{"formula": "copper interfacial diffusion at the coincidence-lattice interface of Ru(0001) against Ti-terminated TiN(111)", "case": "lattices matched 16:13 by surface cells, in-plane rotation 13.9°, TiN lattice strained to fit by 0.3% and 0.3%", "xc": "r²SCAN", "remark": "this method missed its lab check; an idealized interface", "substitutional Cu energy relative to the most stable Cu site there [eV]": 0.00, "energy of substitutional Cu paired with an Ru-site vacancy, relative to the lowest-energy Cu state there [eV]": 1.56}